Task: estimate the PBE0-D3(BJ)//ωB97X-D3(BJ) result for the gas-phase dissociative ionization e⁻ + AsCl2(NHtBu) → AsCl(NHtBu)⁺ + Cl + 2 e⁻ (remark: not checked against measurements).
Answer: thermodynamic threshold energy at 0 K 10.09 eV

Task: estimate the transition-state theory on rev-vdW-DF2//r²SCAN+rVV10 (no better than guessing on published processes) result for the initial uptake of tricarbonyl(trimethylenemethane)ruthenium after the inhibitor aniline (100 Pa; a layer with a one-molecule gap in each cell wherever it stays) on bare Ru(0001) versus dried amorphous SiO2, with strained, exposed Si and 1.4 free OH per nm² (precursor pressure of 10 Pa) (remark: this method missed its lab check on sticking probabilities; first steps on ideal surfaces, not a film's selectivity; one patch of a glass that a learned potential made; the limits are for a further step that takes 1 s or no time; the slab has a lower form; this approach missed its lab check on selectivity; uptake on Ru(0001) may be too high).
Answer: lower limit of log10 of the uptake rate on Ru(0001) over that on dried SiO2 (250 °C) 8.2, lower limit of log10 of the uptake rate on Ru(0001) over that on dried SiO2 (350 °C) 7.7, upper limit of log10 of the uptake rate on Ru(0001) over that on dried SiO2 (250 °C) 12.0 and upper limit of log10 of the uptake rate on Ru(0001) over that on dried SiO2 (350 °C) 12.9

Q: What does dielectric-dependent r²SCAN hybrid on r²SCAN geometries give for La interstitial at the interstitial-type Frank partial dislocation in Si [Fd-3m] (Burgers vector 1/3⟨111⟩, line along ⟨110⟩, fault plane (111), core structure: 5/7 ring, with every atom fourfold, one defect per 15.4 Å of line) (remark: the same calculation in r2SCAN missed its lab check)?
A: The binding energy to the dislocation in charge state +1 (positive = attractive) is 3.80 eV.

Q: What does scalar-relativistic r²SCAN give for a neutral Ar atom interacting with a neutral As atom in vacuum (lowest electronic state obtained, classical binary collision, repulsive part of the potential only, argon on arsenic at rest, incident energy in the lab frame) (remark: not checked against measurements)?
A: The nuclear stopping cross section at 153 eV is 268 eV Å², the nuclear stopping cross section at 460 eV is 463 eV Å², the nuclear stopping cross section at 1533 eV is 754 eV Å² and the nuclear stopping cross section at 4600 eV is 1100 eV Å².

Task: estimate the LAK on r²SCAN geometries result for an O atom (bonded to 3 In and 1 Ga; 2.68 Å from the defect) at an O vacancy holding two H (charge +2; as one H on metal and a hydroxyl; the missing O was bonded to 2 In and 2 Ga; nearest metals Ga at 2.0 Å, In at 2.2 Å, Ga at 2.2 Å, In at 2.7 Å and Ga at 3.4 Å) in amorphous In-Ga mixed oxide with a molar In-to-Ga ratio of 3:1 (remark: such values missed their lab check; a learned potential made the glass).
Answer: ¹⁷O quadrupole coupling C_Q (eQV_zz/h) 2.68 MHz

Q: What does rev-vdW-DF2//r²SCAN+rVV10 give for bis(cyclopentadienyl)dimethylhafnium adsorbed on a full inhibitor layer of butylphosphonic acid (bound by BuPO3H2 → PC4H10O3* + ½ H2; 5.4 per nm²), less one molecule per cell, on pristine W(110) (supercell area of 1.48 nm²) (remark: not checked against measurements; its electronic state is in doubt; the reference layer relaxed to a lower form)?
A: The non-dissociative adsorption energy (negative if bound) is -0.46 eV.

Q: What does harmonic transition-state theory on rev-vdW-DF2 give for the reaction Mo(N(CH3)2)2* + O* → Mo(CH3NCH2)(N(CH3)2)* + OH* on Mo(111) (remark: this method missed its lab check on barriers)?
A: The log10 of the forward reaction rate per site in s⁻¹ at unit coverages and 200 °C is 4.7, the log10 of the forward reaction rate per site in s⁻¹ at unit coverages and 300 °C is 6.1, the log10 of the forward reaction rate per site in s⁻¹ at unit coverages and 400 °C is 7.1 and the log10(k_rev/s⁻¹) at 300 °C, per site at unit coverages is 9.3.

Task: estimate the r²SCAN+rVV10 result for Ti-substituted Pca2₁ ZrO2, 6.25% of cation sites ((111) layer under equibiaxial strain of 0%, one Zr30Ti2O64 special quasi-random cell, domain-wall-free switching through Pbcm with oxygen displaced across the cation layers).
Answer: V/N_cation at the transition state 33.02 Å3 and theoretical bandgap (at the transition state) 3.54 eV